{"formula": "clean m-HfO₂(1̄11)", "case": "one impact of a neutral 50 eV Kr atom, perpendicular impact, aimed 0.80 Å laterally from an O atom lying 1.2 Å beneath the top and 1.59 Å from a Hf atom 1.2 Å beneath the top, 0 K slab", "xc": "r²SCAN", "remark": "not checked against measurements; one trajectory, not a mean", "ΔE from the pre-impact slab and free projectile to the relaxed slab and everything that left it, at rest [eV]": 6.09}